Compound; Space group; Method; Superconducting temperature at other mu star (0.10) [K]; Superconducting temperature at other mu star (0.16) [K]
TiPd5Ge; P4/mmm; r2SCAN; 0.00; 0.00
Sc2Rh3In; P-3m1; r2SCAN; 0.00; 0.00